r2SCAN predicts that CaAg2 in Imma (-1% biaxial strain in the (001) plane) has an E_strained − E_unstrained of 0.992 meV per atom and an average in-plane stress (tensile positive) of -0.628 GPa.